Computed values

When rhombohedral In4SSe3Te2 in R3m is calculated with PBEsol+D3(BJ) (remark: doubtful: it includes the strain energy of another functional's geometry), the E_f is -0.38 eV/atom.